Q: What does DD-RSH-CAM give for interstitial Mo in 1T-HfS2 (P-3m1) (remark: this charge state isn't settled)?
A: The closest molybdenum–sulfur distance, charge state +3 is 2.49 Å, the closest molybdenum–sulfur distance, charge state +2 is 2.51 Å and the closest molybdenum–sulfur distance, charge state +1 is 2.50 Å.

Task: estimate the DD-RSH-CAM result for a Mo interstitial (Moᵢ) in zinc blende cadmium sulphide.
Answer: closest molybdenum–sulfur distance, charge state +4 2.30 Å, closest molybdenum–sulfur distance, charge state +3 2.62 Å, closest molybdenum–sulfur distance, charge state +2 2.60 Å and closest molybdenum–sulfur distance, charge state +1 2.50 Å